Simulation summary

| Crystal | Space group | System | Theory | Remark | Result |
|---|---|---|---|---|---|
| NiPdSi2 | Pmc21 | - | r2SCAN | - | formation enthalpy -0.48 eV per atom |
| YGaO3 | R-3 | (01-15) surface | r2SCAN | - | surface energy γ 1.14 J m-2 |
| YCu2Si2 | I4/mmm | - | r2SCAN | - | formation enthalpy -0.63 eV per atom |
| Ca1 Ge1 N2 | I4̄2d, #122 | (3 0 1) surface plane | r2SCAN+rVV10 | may be polar | surface energy γ 1.86 J m-2 |
| Ba₃WO₆ (barium tungsten oxide) | Fm3̄m, #225 | - | a calculation of effective masses (r2SCAN on HSE06's structure, without spin-orbit coupling) | - | DOS effective mass of electrons m_de 1.68 m0; density of states effective mass of holes m_dh 13.45 m0; average effective mass of holes 3.40 m0; minimum CB to CB+1 separation ΔE_min around the CBM 1.15 eV; m*_e along the lightest axis 0.70 m0; maximum directional electron effective mass 0.70 m0 |
| MnPt8 | I4/mmm | - | Meep, on r2SCAN | - | contrast of the reticle's dense line/space pattern 97.0 %; best focus (BF) difference between two pitches on the photomask 7.8 nm |
| Ti₃Ni₄P₄ (titanium nickel phosphide) | Pm, #6 | - | r2SCAN | - | crystallographic density D_x 5.80 g/cm³; energy relative to competing phases -12 meV/atom; E_coh 5.22 eV per atom; density of states at the Fermi level 0.23 per eV per atom |
| Fe₅Ir intermetallic | Cmmm, #65 | (0 2 1) surface plane | r2SCAN | - | electron work function 4.04 eV |